Simulation summary

Within CCSD(T)//ωB97X-D3(BJ), the gas-phase ion-pair formation e⁻ + FCN → CN⁺ + F⁻ + e⁻ (parent molecule: cyanogen fluoride) (remark: not checked against measurements) is found to have a thermochemical threshold energy at 0 K of 15.84 eV. the gas-phase dissociative ionization e⁻ + Ir(allyl)(CO)3 → Ir(CO)3⁺ + allyl + 2 e⁻ was studied in B2GP-PLYP-D3(BJ)//ωB97X-D3(BJ) (remark: not checked against measurements), where its thermochemical threshold energy at 0 K equals 10.80 eV. Within ωB97M-V//ωB97X-D3(BJ), the gas-phase dissociative ionization e⁻ + MoCp(NO) → Mo(NO) + Cp⁺ + 2 e⁻ (remark: not checked against measurements; a ground state's spin is unsure; spin-contaminated) is found to have a thermochemical threshold energy at 0 K of 11.95 eV. the F⁻ + Zr(OH)2⁺ ion-pair channel of gas-phase ZrF(OH)2 under electron impact was studied in B2GP-PLYP-D3(BJ)//ωB97X-D3(BJ) (remark: not checked against measurements), where its thermochemical threshold energy at 0 K equals 9.74 eV. the dissociative attachment process e + S(O)H2 → H + S(O)H⁻ in the gas phase was studied in PBE0-D3(BJ)//ωB97X-D3(BJ) (remark: not checked against measurements), where its thermochemical threshold energy at 0 K equals 1.17 eV. the gas-phase dissociative ionization e⁻ + SiHEt2 → SiEt2 + H⁺ + 2 e⁻ was studied in CCSD(T)//ωB97X-D3(BJ) (remark: not checked against measurements), where its thermochemical threshold energy at 0 K equals 16.38 eV. Within PBE0-D3(BJ)//ωB97X-D3(BJ), the gas-phase ion-pair formation e⁻ + YCl2(SMe) → YCl2⁺ + SMe⁻ + e⁻ (remark: not checked against measurements) is found to have a thermochemical threshold energy at 0 K of 8.57 eV. Within ωB97M-V//ωB97X-D3(BJ), the gas-phase ion-pair formation e⁻ + ZnCl2(SMe2) → ZnCl2⁻ + Me2S⁺ + e⁻ (remark: not checked against measurements) is found to have a thermochemical threshold energy at 0 K of 8.23 eV. the gas-phase EI fragmentation pathway SiF(SH) + e⁻ → Si(SH) + F⁺ + 2e⁻ was studied in ωB97M-V//ωB97X-D3(BJ) (remark: not checked against measurements), where its thermochemical threshold energy at 0 K equals 23.63 eV. Within PBE0-D3(BJ)//ωB97X-D3(BJ), the process e⁻ + RuO(OH) → RuO + OH⁻ (dissociative attachment, gas phase) (remark: not checked against measurements; a ground state's spin is unsure) is found to have a thermochemical threshold energy at 0 K of 1.97 eV. Within PBE0-D3(BJ)//ωB97X-D3(BJ), the gas-phase EI fragmentation pathway NbF5(CO) + e⁻ → NbF4(CO) + F⁺ + 2e⁻ (remark: not checked against measurements) is found to have a thermochemical threshold energy at 0 K of 22.47 eV. the gas-phase dissociative ionization e⁻ + Mo(iPrCp)2H → Mo(iPrCp)2⁺ + H + 2 e⁻ was studied in ωB97M-V//ωB97X-D3(BJ) (remark: not checked against measurements), where its thermochemical threshold energy at 0 K equals 8.24 eV. Within ωB97M-V//ωB97X-D3(BJ), the GeHI⁺ + I + 2e⁻ channel in electron ionization of gaseous GeHI2 (remark: not checked against measurements) is found to have a thermochemical threshold energy at 0 K of 10.24 eV. Within PBE0-D3(BJ)//ωB97X-D3(BJ), the gas-phase dissociative electron attachment e⁻ + AlH3(PH3) → AlH3⁻ + PH3 (remark: not checked against measurements) is found to have a thermochemical threshold energy at 0 K of 0.17 eV. Within B2GP-PLYP-D3(BJ)//ωB97X-D3(BJ), the gas-phase dissociative electron attachment e⁻ + Si(OMe)2(OiPr) → Si(OMe)2 + OiPr⁻ (remark: not checked against measurements) is found to have a thermochemical threshold energy at 0 K of 1.17 eV. the gas-phase dissociative electron attachment e⁻ + ZrCl2(OEt) → ZrCl(OEt) + Cl⁻ was studied in CCSD(T)//ωB97X-D3(BJ) (remark: not checked against measurements; a ground state's spin is unsure), where its thermochemical threshold energy at 0 K equals 1.90 eV.